First-principles data

gaseous ZnMe(OPh)
functional: PBE0-D3(BJ)
dipole moment: 2.47 D
HOMO energy: -6.05 eV
computed HOMO-LUMO gap: 5.40 eV
zero-point energy: 341.6 kJ/mol
standard entropy at 298 K: 409 J/(mol K)
harmonic wavenumber of the strongest infrared band: 1331 cm-1

clean a-InGaZnO$_{4}$ slab, C atom (bonded to H, 2 C and Ru; one of 10 alike) of intact adsorbed RuCp2, coverage 0.86 per nm²
functional: HSE06 ΔSCF on r²SCAN+rVV10 geometries
remark: not checked against measurements; one small patch, and a learned potential made the glass; a bond of the surface opens
core-level C 1s binding-energy shift (relative to C bonded to H, 2 C and Ru in gaseous RuCp2): 1.25 eV

SiCH3 adsorbed on Mo(110) already carrying 12.5 C adatoms per square nanometre, 1.12 nm² of surface per periodic cell
functional: rev-vdW-DF2
remark: this method missed its lab check on clean surfaces; the surface itself rearranges; the layer rearranges into a lower form than its reference; the layer has a lower arrangement that the search missed; may include a further rebuilding of the surface
formation energy (against CH4(g), SiH4(g) and H2(g)): -1.69 eV
change in adsorption energy from the clean surface (positive if weaker): -0.34 eV

gaseous Te(vinyl)2, name: divinyltellurium
functional: ωB97M-V//ωB97X-D3(BJ)
Te 5p share of the orbital emptied by vertical ionization: 80 %
C 2p share of the orbital emptied by vertical ionization: 18 %
root-mean-square radius of the orbital emptied by vertical ionization: 1.9 Å

rutile TiO2 with 1 Al for Ti and 1 P for Ti in 16 formula units, lowest arrangement found, stress-free, space group P1, the ideal rutile cell's axes a ≤ b, single domain at 0 K and fixed strain
functional: r²SCAN+rVV10 with PBEsol's Born charges and ε∞
remark: this method missed its lab check; the rutile cell can't hold a distortion that may lower it; the cell is polar, so this may be a frozen ferroelectric's response; undoped rutile TiO2 comes out much too soft
permittivity between fields of ±1 MV/cm (along c): 127
polarization induced by 1 MV/cm (along c, in the stiffer sense): 10.38 μC/cm²
energy density stored at 1 MV/cm (along c, in the stiffer sense): 4.68 J/cm³
polarization induced by 1 MV/cm (along c, in the softer sense): 11.99 μC/cm²
energy density stored at 1 MV/cm (along c, in the softer sense): 5.34 J/cm³

bare NiSi(010), in the setting Pnma, whose b is the shortest axis, surface Ni atom (bonded to 6 Si, and to Zn of the adsorbate; 1.4 Å below the adsorbate-free surface's top heavy atom) beside reacted ZnEt2 (split into C2H5Zn (on Ni and Si) and C2H5 (on Si)), coverage 0.44 per nm²
functional: RPBE ΔSCF on r²SCAN+rVV10 geometries
remark: its lab check passed, but had no case like this; the thin slab distorts; the surface is metastable, as it has a lower form; its calibration, in a metal, may not carry over; other products may be lower
core-level Ni 2p3/2 binding energy (from the Fermi level, calibrated to one measured line): 853.39 eV

AlMe3 adsorbed on Si(111), with one OH on each top Si atom, coverage 0.87 per nm², intact
functional: r²SCAN+rVV10
remark: an idealized termination
shortest bond from adsorbate Al to surface O: 1.96 Å
largest change in Al-C bond length on adsorption: 0.023 Å

isolated neutral O–Ar diatomic system, lowest electronic state found, relative to the separate atoms
functional: scalar-relativistic r²SCAN
remark: not checked against measurements
interaction energy (0.35 Å apart): 957.6 eV
interaction energy (0.4 Å apart): 693.5 eV
interaction energy (0.45 Å apart): 520.6 eV
interaction energy (0.5 Å apart): 400.2 eV
interaction energy (0.6 Å apart): 234.3 eV
interaction energy (0.7 Å apart): 131.8 eV